We ran r2SCAN+rVV10 on the reaction O-SiMe2(OMe)* + H2O → O-SiMe2(OH)* + MeOH (co-reactant's ligand exchange; following O-H* + SiMe2(OMe)2 → O-SiMe2(OMe)* + MeOH; the grafted Si is bonded to one O of the surface) on α-cristobalite SiO<sub>2</sub>(101) at a hydroxyl coverage of 4.9 nm⁻² (one OH per silanol Si) (calculated in a cell of 1.63 square nanometers) and found that its length of the new Si-O bond in the product is 1.65 Å and its length of the new H-O bond in the product is 0.98 Å.
We ran r2SCAN+rVV10 on the etch step (*Si)(*SiH)2SiF + H2O2(g) → (*SiH)2SiF(OH) + *Si(OH) (H2O2 breaking the Si-Si back bond) on Si(110) surface with each topmost Si atom bonded to one H atom (computational cell spanning 1.25 nm² in the surface plane) and found that its length of the new Si-O bond in the product (shorter of two) is 1.67 Å and its length of the new Si-O bond in the product (longer of two) is 1.68 Å.